Simulation summary

Q: What does DFT-r2SCAN give for Pb substituting for Hf (13-fold site) in Hf3Te2 (space group I4/mmm) (1 in 15) (remark: doubtful: it includes the strain energy of another functional's geometry)?
A: The substitution energy is 1.80 eV.

Task: estimate the DFT-PBEsol result for a substitutional Zn impurity at the Hg site (next to 2 Se and 2 Te) in Cd₃Hg₂Se₄Te (space group #1) (1 of 6 replaced).
Answer: substitution energy -0.72 eV